crystal & symmetry & case & method & remark & result \\
\hline
Ac$_2$MnO$_5$ & No. 62 & - & r2SCAN+rVV10 & - & calculated density 9.16 g/cm3; decomposition energy (negative if stable) 7 meV atom⁻¹; cohesive energy 6.38 eV atom⁻¹ \\
ZnBeGe2N4 & I-4 & interstitial C & DFT (r2SCAN) & - & volume change on inserting one C atom 13.5 Å^3; C-induced change in net cell magnetic moment (one atom added) 0.00 μ_B \\
(0001)-oriented Sr$_2$ZnAl surface & No. 160 & - & RPBE & - & DFT-RPBE adsorption energy E$_{ads}$ of H -0.47 eV; ΔE$_{ads}$(CO) at the RPBE level -0.83 eV; E$_{ads}$(H) − E$_{ads}$(CO) (RPBE) 0.36 eV \\
Ti$_6$O & No. 163 & - & DFT (r2SCAN) & - & theoretical VBM–CBM gap 0.00 eV \\
(010)-oriented Ni$_3$B surface & No. 62 & nonmagnetic calculation & r2SCAN+rVV10 & - & work function Φ 4.37 eV \\
Hg$_2$NpO$_4$ & No. 14 & - & r2SCAN+rVV10 & - & calculated density 9.82 g/cm3; decomposition energy (negative if stable) -18 meV atom⁻¹; cohesive energy 4.40 eV atom⁻¹ \\
CaGa2P2 & P63/mmc & - & r2SCAN+rVV10 & - & net magnetization 0.00 μB per atom \\
Sc$_5$Ti$_3$N$_8$ & No. 166 & - & DFT-PBEsol & - & enthalpy of formation -2.03 eV atom⁻¹ \\
SrAcIn & No. 194 & - & DFT (r2SCAN) & - & volume 37.5 Å³/atom \\
Ta$_3$CoAl$_2$C & No. 227 & - & DFT (r2SCAN) & - & volume 13.7 Å³/atom \\
Zr2Co17 & R-3m & - & DFT (r2SCAN) & - & bulk modulus B 190 GPa \\
(120)-oriented La$_3$Pd$_5$Si surface & No. 74 & - & DFT (r2SCAN) & - & surface energy 1.06 J/m² \\
Y$_5$Ge$_3$C & No. 193 & - & DFT (r2SCAN) & - & volume 22.6 Å³/atom \\
Th$_2$AsON & No. 156 & - & hybrid DFT (HSE06) & - & smallest HSE06 direct gap between the first and second conduction bands near the band edge (up to 5 eV) 1.62 eV \\
InSnSe$_3$ & No. 162 & - & r2SCAN+rVV10 & - & calculated density 5.62 g/cm3; decomposition energy (negative if stable) 84 meV atom⁻¹; cohesive energy 3.32 eV atom⁻¹ \\
AgCd$_2$InSe$_4$ & No. 121 & - & hybrid DFT (HSE06) & - & theoretical VBM–CBM gap 1.18 eV \\
(110)-oriented Ag$_4$HgSi$_2$S$_7$ surface & No. 9 & - & DFT (r2SCAN) & - & surface energy 0.30 J/m² \\
(001)-oriented Ni$_{34}$Mn$_3$O$_{40}$ surface & No. 139 & - & r2SCAN+U & - & surface energy 1.10 J/m² \\
UMoC$_2$ & No. 62 & - & DFT (r2SCAN) & - & net magnetization 0.00 μB per atom \\
(110)-oriented NiNb$_2$O$_6$ surface & No. 15 & - & r2SCAN+U+rVV10 & - & ionization energy 8.54 eV \\
(221)-oriented V$_2$WOs surface & No. 225 & - & DFT (r2SCAN) & - & work function Φ 4.15 eV \\
Sb$_2$O(SO$_4$)$_2$ & No. 92 & - & DFT-PBEsol & - & net magnetization 0.00 μB per atom \\
Ca$_5$VO$_6$ & No. 12 & - & DFT (r2SCAN) & - & bulk modulus B 125 GPa \\
TlAg$_{16}$Ga$_7$B$_8$Se$_{32}$ & No. 82 & - & hybrid DFT (HSE06) & - & theoretical band gap with SOC 1.68 eV; calculated density 5.85 g/cm3; decomposition energy (negative if stable) 26 meV atom⁻¹ \\
Ca$_2$PaP$_3$ & No. 12 & - & DFT (r2SCAN) & - & modulus of rigidity 44 GPa; Young's modulus of elasticity 109 GPa \\
Ba2AsBr & R-3m & - & hybrid DFT (HSE06) & - & theoretical min. direct gap 1.85 eV; theoretical band gap with SOC 1.80 eV \\
rock-salt ZnS & Fm-3m & (331) surface & DFT (r2SCAN) & perhaps lowered by a distortion & surface energy 0.32 J/m² \\
Zr7GeO16 & P1 & - & DFT (r2SCAN) & - & modulus of rigidity 79 GPa; Young's modulus of elasticity 208 GPa \\
CdZn4Te4S & Imm2 & (152) surface & DFT (r2SCAN) & - & surface energy 0.34 J/m² \\
Ba2SnTe3 & Pnma & - & hybrid DFT (HSE06) & - & theoretical min. direct gap 1.56 eV; theoretical band gap with SOC 0.94 eV \\
Sc5SbTe4 & R-3m & - & DFT (r2SCAN) & - & enthalpy of formation -1.31 eV atom⁻¹ \\
SrMg$_4$Zn & No. 51 & - & DFT (r2SCAN) & - & enthalpy of formation -0.11 eV atom⁻¹ \\